Computed values

Q: What does r2SCAN+U give for epsilon-ferric oxyhydroxide (Pmn2$_{1}$)?
A: The shear modulus is 91 GPa and the Young's modulus is 226 GPa.

Q: What does DFT-r2SCAN give for triclinic K$_{3}$MnGa$_{2}$O$_{6}$(OH)$_{4}$ (P1)?
A: The shear modulus is 9 GPa and the Young's modulus is 25 GPa.

Q: What does r2SCAN+rVV10 give for orthorhombic K$_{2}$MnTe$_{2}$ (Ibam)?
A: The shear modulus is 8 GPa and the Young's modulus is 22 GPa.

Task: estimate the DFT-r2SCAN result for tetragonal Hf$_{2}$MnIn (P4/mmm).
Answer: shear modulus 59 GPa and Young's modulus 154 GPa

Q: What does r2SCAN+rVV10 give for triclinic SbICl$_{2}$ (P$\bar{1}$)?
A: The shear modulus is 3 GPa and the Young's modulus is 8 GPa.

Q: What does DFT-r2SCAN give for HfPtSi (Pnma)?
A: The shear modulus is 111 GPa and the Young's modulus is 281 GPa.

Task: estimate the DFT-r2SCAN result for trigonal Nb$_{6}$Mn$_{6}$BeSi$_{3}$As$_{2}$ (P3).
Answer: shear modulus 108 GPa and Young's modulus 263 GPa

Task: estimate the DFT-r2SCAN result for tetragonal Fe$_{4}$Co$_{8}$Al$_{3}$P (P4/mmm).
Answer: shear modulus 116 GPa and Young's modulus 293 GPa

Q: What does DFT-r2SCAN give for tetragonal CoMnN (P4/mmm)?
A: The shear modulus is 101 GPa and the Young's modulus is 251 GPa.

Task: estimate the r2SCAN+U result for triclinic CuMn$_{2}$WO$_{6}$ (P1).
Answer: shear modulus 45 GPa and Young's modulus 122 GPa

Task: estimate the DFT-r2SCAN result for MnP-type cobalt arsenide.
Answer: shear modulus 86 GPa and Young's modulus 219 GPa

Task: estimate the r2SCAN+rVV10 result for rhombohedral CdInSbTe (R3m).
Answer: shear modulus 18 GPa and Young's modulus 47 GPa